## α-cristobalite SiO2(101) surface with 4.9 single silanol groups/nm², reaction Al-O-H* + SiH(NMe2)3 → Al-O-SiH(NMe2)2* + HNMe2 (next cycle's ligand exchange; following O-H* + AlMe3 → O-AlMe2* + CH4 and then O-AlMe2* + H2O → O-AlMe(OH)* + CH4 and then O-AlMe(OH)* + H2O → O-Al(OH)2* + CH4; the grafted Al is bonded to one O and one OH of the surface), 1.63 nm² supercell
r²SCAN+rVV10 results
remark: the starting surface has a lower form
highest occupied orbital energy E_HOMO of the unreacted slab (vacuum level at zero): -7.56 eV
vacuum-referenced LUMO level of the slab prior to the reaction: -1.39 eV
top of the slab's occupied states referenced to vacuum after the step once any gaseous product has left: -5.19 eV
slab LUMO energy relative to vacuum after the reaction step (any gaseous product removed): -1.44 eV